Calculated properties

Q: What does HSE give for N on O's site in rutile SnO2 (P42/mnm) (charge 0, spin 1/2, about C2v symmetry, nucleus: Sn with 6 O at 2.04 to 2.07 Å, 4.7 Å from the atom with the most spin) (remark: the isotropic part lacks core polarization)?
A: The tin-119 hyperfine tensor eigenvalue with the smallest absolute value is 22.1 MHz, the ¹¹⁹Sn HFC tensor principal value (second largest in magnitude) is 22.2 MHz and the largest-magnitude principal value of the ¹¹⁹Sn hyperfine tensor is 24.1 MHz.

Task: estimate the HSE result for the Sn_In-V_In complex in cubic indium oxide (charge -1, spin 1/2, on the In site with 6 O at a mean 2.18 Å and the In site with 6 O at a mean 2.19 Å, about C1 symmetry, nucleus: Sn with 6 O at 1.99 to 2.15 Å, part of the defect, 5.36 Å from the atom with the most spin) (remark: this charge is never the stable one; the isotropic part lacks core polarization).
Answer: tin-119 hyperfine tensor eigenvalue with the smallest absolute value 0.48 MHz, ¹¹⁹Sn HFC tensor principal value (second largest in magnitude) 1.10 MHz and largest-magnitude principal value of the ¹¹⁹Sn hyperfine tensor 1.16 MHz

Task: estimate the HSE result for the Sn_In-Zn_Ga complex in IGZO (P2/m, monoclinic) (Ga and Zn ordered in rows, charge +1, spin 1/2, on the In site with 6 O at a mean 2.19 Å, about Cs symmetry, nucleus: Sn with 6 O at 2.07 to 2.11 Å, part of the defect, 5.81 Å from the atom with the most spin) (remark: the isotropic part lacks core polarization).
Answer: tin-119 hyperfine tensor eigenvalue with the smallest absolute value 3.38 MHz, ¹¹⁹Sn HFC tensor principal value (second largest in magnitude) 3.92 MHz and largest-magnitude principal value of the ¹¹⁹Sn hyperfine tensor 3.92 MHz